Calculated properties

1. ZrRuP (zirconium ruthenium phosphide) (Pnma): r2SCAN E_form -1.22 eV per atom
2. Li2PdAl (F-43m), (110) surface: r2SCAN E_surf 1.03 J m⁻²
3. Ag2AlBS4 (I-4): HSE06 calculated band gap 3.23 eV
4. L12 scandium trialuminide: r2SCAN V/N 17.1 Å3/atom
5. SmVO4 (samarium orthovanadate) (I41/a), (001) surface: r2SCAN (remark: on (001), next to O and Sm) activation barrier E_a for H2(ads) dissociation calculated with the r2SCAN functional 1.28 eV, r2SCAN E_act for surface dissociation of H2 (gas-phase initial state) 1.136 eV, E_TS(H2 dissociation, r²SCAN) 1.14 eV
6. InY5Te4 (Immm): r2SCAN+rVV10 V/N 29.2 Å3/atom
7. ordered AgAlSe1.5S0.5 (C2): HSE06 valence band complexity factor N_v*K* from HSE06 1.7, smallest eigenvalue of the HSE06 hole effective mass tensor 0.73 m0, m_h* in the heaviest direction (HSE06) 2.15 m0, smallest HSE06-calculated vertical energy distance from the hole band to the next band near the VB edge 0.18 eV, assured hole Fermi surface complexity factor (HSE06) 1.3, assured valence-band density of states effective mass at the HSE06 level 1.19 m0
8. WLa7Rb24Sb16O48 (Cm): r2SCAN (remark: the magnetic order is undecided) max. atomic moment 0.32 μB, spontaneous magnetization 0.01 T